Computed values

Compound  Space group  Case  Theory  Remark  Result
AlHCl2(ads) → AlCl2(ads) + H(ads) on the Co(0001) surface  -  -  rev-vdW-DF2  this method missed its lab check; a bond is so stretched that an adsorbate may be little more than its pieces; no saddle, as the path falls straight to the products; the top lies below the separated reactants or products  energy barrier of the proposed pathway from the adsorbed reactant -0.07 eV
a Si vacancy with added 2 H near the interface of HfO2 on Si(001)  -  3.1 Å into the Si from interface 1, the upper (001) face of Si against HfO2  DFT-HSE06  one site in one model; includes a wider rearrangement of the stack; its rebonding leaves an atom further out short of a bond; not checked against measurements  Eb(2 H), free-atom reference, positive if bound, EF = E_VBM + Eg/2 of Si 5.45 eV
Be-doped AlP (F-43m, 6.25% of Al sites substituted, 1.5×10²¹ cm⁻³)  -  non-SOC calculation, ordered array of neutral impurities, host at its undoped r2SCAN lattice constants  TASK on r2SCAN geometries  the same calculation in HSE06 missed its lab check  hole effective mass from the plasma frequency 0.646 m0; unscreened plasma frequency 1.80 eV
gas-phase conversion of IrHF5 to IrH2F4 via protonolysis by H2 with release of HF  -  -  ωB97M-V//ωB97X-D3(BJ)  this method missed its lab check on transition metals' reaction enthalpies; a species has a lower, rearranged form; strong spin-orbit coupling is left out  ΔHr(T = 298 K) -169.1 kJ/mol; reaction Gibbs energy ΔrG at 100 °C and 1 bar -178.8 kJ/mol; reaction Gibbs energy ΔrG at 200 °C and 1 bar -181.6 kJ/mol; reaction Gibbs energy ΔrG at 300 °C and 1 bar -184.2 kJ/mol; reaction Gibbs energy ΔrG at 400 °C and 1 bar -186.9 kJ/mol
an adlayer of AlF on Ir(100)  -  1.19 nm² cell  harmonic free energies on RPBE//rev-vdW-DF2  not checked against measurements; rough, and ignores reactions; a lower bound, as no denser layer was counted  equilibrium θ under AlF (10 Pa, 200 °C) 13.4 per nm²; equilibrium θ under AlF (10 Pa, 300 °C) 13.4 per nm²
Al3Hf  I4/mmm  free-standing 2.88 nm thick (001) film, D022 structure, 13 atomic layers, both faces Al-terminated, 300 K, current along [010]  DFT-r2SCAN  not checked against measurements  ballistic conductance per unit width at E − EF = -0.2 eV 15.8 G₀/nm; ballistic conductance per unit width at E − EF = -0.1 eV 15.4 G₀/nm; ballistic conductance per unit width at E − EF = +0.1 eV 15.6 G₀/nm; ballistic conductance per unit width at E − EF = +0.2 eV 15.8 G₀/nm
baddeleyite (ZrO2)  -  complex of a chlorine dopant on an oxygen site and a germanium dopant on a zirconium site, charge 0, spin 1/2, on the O site with 3 Zr at a mean 2.09 Å, about C1 symmetry, nucleus: O with 1 Ge at 1.82 Å and 2 Zr at 2.06 to 2.17 Å, 1.82 Å from the atom with the most spin  r2SCAN on HSE06 geometries  this charge is never the stable one; in a test radical the isotropic part was over 25% off the all-electron value  a_iso(¹⁷O) -31.3 MHz; anisotropic part b of the ¹⁷O hyperfine interaction (A∥ = a_iso + 2b) -8.25 MHz
Si  -  complex of a substitutional gold impurity and a substitutional germanium impurity, charge 0, spin 3/2, about C3v symmetry, nucleus: Si with 4 Si at 2.34 to 2.36 Å, 3.87 Å from the atom with the most spin, mean of 6 alike  r2SCAN on HSE06 geometries  the ground state is unsure; the isotropic part lacks core polarization  Fermi-contact hyperfine coupling a for silicon-29 -5.28 MHz; anisotropic part b of the silicon-29 hyperfine interaction (where A∥ = a + 2b) -1.28 MHz
GaAs  -  complex of a tellurium dopant on an arsenic site and hydrogen at an interstitial site, charge 0, atom: Ga with 1 H at 1.62 Å and 3 As at 2.43 Å, 1.6 Å from the defect  HSE06 ΔSCF on r2SCAN geometries  such values missed their lab check, which had only other elements; one k-point can split like atoms by about 0.3 eV  Ga 2p core-electron binding energy shift (ΔCEBE) relative to the pristine lattice -0.47 eV
GaN  -  complex of a beryllium dopant on a gallium site and a scandium dopant on a gallium site, charge 0, Cs symmetry, local vibrational mode: the 3rd highest of 5, in a phonon gap  DFT-r2SCAN  -  fractional contribution to the kinetic energy of the mode from one nitrogen atom located 1.71 Å from the defect beryllium 0.29; fraction of the mode's kinetic energy localized on the defect's Be atom 0.23; fractional contribution to the kinetic energy of the mode from one nitrogen atom located 1.70 Å from the defect beryllium 0.22; fractional contribution to the kinetic energy of the mode from one nitrogen atom located 1.67 Å from the defect beryllium 0.03; angle of the mode eigenvector to the crystallographic c axis at the defect's beryllium atom 90 deg
a-In-Ga-O (cation ratio In:Ga = 1:1)  -  H atom (neighbours In at 1.81 Å (which has 5 O); nearest O at 2.48 and 2.50 Å) at an O vacancy holding one H (charge -1; as H on metal; the missing O was bonded to 2 In and 1 Ga; nearest metals Ga at 1.5 Å, In at 1.8 Å, In at 2.3 Å, Ga at 3.0 Å and Ga at 3.3 Å)  LAK on r2SCAN geometries  such values missed their lab check, which had only other elements; a learned potential made the glass; it may ionize in a larger cell; metals trap two of the electrons, and in HSE06 such forms are almost never as stable as charge +1  quadrupolar coupling C_Q(²H) 0.045 MHz; η (EFG) 0.33
Cl-covered monoclinic HfO2(-111), 9.2 Cl atoms/nm²  -  reaction Hf(NH2)2* + 2 Cl* → Hf vacancy + HfCl2(NH2)2(g) at a top Hf atom (originally bonded to 4 O and 3 Cl), lateral cell area of 1.31 nm²  rev-vdW-DF2//r2SCAN+rVV10  not checked against measurements; includes the strain of a crowded layer; may include a rearrangement of the surface  energy change on desorption of the etch product 2.71 eV
Co2Si  No. 62  Co lattice sites left vacant at random, 6.2 per 100 lattice sites, i.e. 9% of the Co sublattice, ferromagnetic initialization, static lattice, directionally averaged  r2SCAN + Kubo-Greenwood on PBEsol geometries  may be somewhat high, as the method gives the perfect crystal a resistivity too; unreliable and perhaps mostly an artifact, as the method gives even the perfect crystal a sizable resistivity; the host has few or slow carriers, so it may be off severalfold; any ferromagnetism of this host is weak, and may not be real; this functional tends to overestimate metals' moments  ρ0↑ (↑ = spin parallel to the starting moments) 160 μΩ·cm; spin-down residual resistivity (spin antiparallel to the initial moments) 380 μΩ·cm
one Ar atom on free-standing graphene with a 16-atom hole (four rings, fused as in pyrene) whose 10 rim atoms are replaced by O  -  -  RPBE-D3(0) on r2SCAN+rVV10 geometries  r2SCAN+rVV10 missed its lab check on the few such cases measured  physisorption energy (negative if bound) -0.079 eV
rutile TiO2 with 2 In for Ti and 1 Mo for Ti in 16 formula units  -  lowest arrangement found, stress-free, space group P1, the ideal rutile cell's axes a ≤ b, single domain at 0 K and fixed strain  DFT-PBEsol  the same calculation in r2SCAN+rVV10 missed its lab check; the rutile cell can't hold a distortion that may lower it; undoped rutile TiO2 comes out much too soft  differential permittivity along c averaged over fields from −1 to +1 MV/cm 195; polarization change ΔP from 0 to 1 MV/cm along the stiffer of the ±c directions 16.22 μC cm⁻²; energy storage density at 1 MV/cm in the stiffer direction along the c axis 7.74 J/cm³; field-induced polarization at 1 MV/cm along c (softer field polarity) 18.15 μC cm⁻²; energy storage density at 1 MV/cm in the softer direction along the c axis 8.70 J/cm³
initially bare amorphous InGaZnO4 surface modified by 7.7 added HF per nm²  -  recoil ejection of InF from the surface, 8.361 eV kick of the InF group as a whole away from the surface along its normal, attached through 3 In-O and 2 In-F bonds, In 1.80 Å below the topmost atom, 1.16 nm² cell at 0 K, one trajectory, fragment = kicked atoms with any co-departing ligands, minus dropped ones  r2SCAN molecular dynamics  may be off, as the trajectory didn't conserve energy well; a learned potential made the glass  m_sph of the departing fragment at t = 14.8 fs 0.00 μ_B; m_sph of the departing fragment at t = 32.8 fs 0.00 μ_B; m_sph of the departing fragment at t = 53.8 fs 0.00 μ_B; m_sph of the departing fragment at t = 83.8 fs 0.00 μ_B; m_sph of the departing fragment at t = 122.8 fs 0.00 μ_B; m_sph of the departing fragment at t = 181.3 fs 0.00 μ_B